Calculations on Hg₂Eu in P6/mmm with PBEsol yield a speed of sound (longitudinal, polycrystalline) of 2.452 km s⁻¹, a transverse sound velocity vt of the polycrystalline aggregate of 1.280 km s⁻¹ and a Debye temperature derived from elastic moduli of 146.0 K.

Calculations on ordered Cd₀.₂₅Mg₀.₇₅Te in Pmm2 with PBEsol yield a speed of sound (longitudinal, polycrystalline) of 3.536 km s⁻¹, a transverse sound velocity vt of the polycrystalline aggregate of 1.683 km s⁻¹ and a Debye temperature derived from elastic moduli of 174.6 K.

Calculations on SnAu in Pm-3m with PBEsol yield a speed of sound (longitudinal, polycrystalline) of 2.852 km s⁻¹, a transverse sound velocity vt of the polycrystalline aggregate of 0.673 km s⁻¹ and a Debye temperature derived from elastic moduli of 82.78 K.

Calculations on rock-salt InSe (at 1.5 GPa) with PET-MAD-S 1.6 (machine-learned potential) yield a speed of sound (longitudinal, polycrystalline) of 3.689 km s⁻¹, a transverse sound velocity vt of the polycrystalline aggregate of 1.866 km s⁻¹ and a Debye temperature derived from elastic moduli of 214.2 K. Measurements on InSe (hexagonal) at ambient pressure find a Debye temperature of 190 K.

With PBEsol, we obtain for TiMnCu₂S₄ in Fmm2 a speed of sound (longitudinal, polycrystalline) of 5.137 km s⁻¹, a transverse sound velocity vt of the polycrystalline aggregate of 2.059 km s⁻¹ and a Debye temperature derived from elastic moduli of 262.8 K.

With HSE06, we obtain for AgEu in Pnma a speed of sound (longitudinal, polycrystalline) of 2.639 km s⁻¹, a transverse sound velocity vt of the polycrystalline aggregate of 1.468 km s⁻¹ and a Debye temperature derived from elastic moduli of 154.3 K.

Calculations on Sc₄P₃Bi in Pm3̄m (on the lattice of Y4P3Bi) with MACE-MPA-0 (machine-learned potential) yield a speed of sound (longitudinal, polycrystalline) of 4.160 km s⁻¹, a transverse sound velocity vt of the polycrystalline aggregate of 2.623 km s⁻¹ and a Debye temperature derived from elastic moduli of 293.6 K.

Calculations on Pd₄AuLu in F4̄3m with PET-OMat-S (machine-learned potential) yield a speed of sound (longitudinal, polycrystalline) of 3.994 km s⁻¹, a transverse sound velocity vt of the polycrystalline aggregate of 1.969 km s⁻¹ and a Debye temperature derived from elastic moduli of 254.0 K.

With r2SCAN, we obtain for Cu₅Mn in Cmmm a speed of sound (longitudinal, polycrystalline) of 5.019 km s⁻¹, a transverse sound velocity vt of the polycrystalline aggregate of 2.500 km s⁻¹ and a Debye temperature derived from elastic moduli of 364.6 K.

Calculations on SnIrMnTi in F4̄3m with MACE-MPA-0 (machine-learned potential) yield a speed of sound (longitudinal, polycrystalline) of 4.279 km s⁻¹, a transverse sound velocity vt of the polycrystalline aggregate of 2.019 km s⁻¹ and a Debye temperature derived from elastic moduli of 270.6 K.

With LDA, we obtain for TaP in Fm3̄m a speed of sound (longitudinal, polycrystalline) of 5.312 km s⁻¹, a transverse sound velocity vt of the polycrystalline aggregate of 2.733 km s⁻¹ and a Debye temperature derived from elastic moduli of 365.8 K.

Calculations on CoHfLiGe in F4̄3m (on the lattice of LiHfIrGe) with MACE-MPA-0 (machine-learned potential) yield a speed of sound (longitudinal, polycrystalline) of 3.878 km s⁻¹, a transverse sound velocity vt of the polycrystalline aggregate of 2.309 km s⁻¹ and a Debye temperature derived from elastic moduli of 307.6 K.